With r²SCAN + SOC, we obtain for ClCsLi2Te (I4mm) a bandgap (r2SCAN, SOC included) of 3.05 eV.
Calculations on Cl6Cs2CuSb (Fm-3m) with r²SCAN + SOC yield a bandgap (r2SCAN, SOC included) of 0.81 eV. In experiments on Cl6Cs2CuSb (double perovskite, Fm-3m), the optical gap is 1.5 eV (film, 298 K, direct, UV-Vis Tauc plot).
Calculations on Ca2Br3Cl (P-3m1) with r²SCAN + SOC yield a bandgap (r2SCAN, SOC included) of 5.05 eV.
With r²SCAN + SOC, we obtain for LiCaPO4 (lithium calcium orthophosphate) (P31c) a bandgap (r2SCAN, SOC included) of 5.79 eV.
With r²SCAN + SOC, we obtain for AtCsO6Sr2 (R3) a bandgap (r2SCAN, SOC included) of 1.77 eV.
Calculations on HgITl (P4/nmm) with r²SCAN + SOC yield a bandgap (r2SCAN, SOC included) of 0.45 eV.
With r²SCAN + SOC, we obtain for Cl3Cs3O8S2Sn2 (C2/m) a bandgap (r2SCAN, SOC included) of 3.37 eV.
Calculations on K2TcOCl5 (Pnma) with r²SCAN + SOC yield a bandgap (r2SCAN, SOC included) of 0.87 eV.
With r²SCAN + SOC, we obtain for Br6GaK3Tl2 (C2/m) a bandgap (r2SCAN, SOC included) of 3.34 eV.
With r²SCAN + SOC, we obtain for SrCaCdBr6 (P-31c) a bandgap (r2SCAN, SOC included) of 3.98 eV.
Calculations on SrV2O6 (strontium metavanadate) (C222) with r²SCAN + SOC yield a bandgap (r2SCAN, SOC included) of 3.19 eV.
Calculations on hexagonal Rb3Bi (P63/mmc) with r²SCAN + SOC yield a bandgap (r2SCAN, SOC included) of 0.00 eV.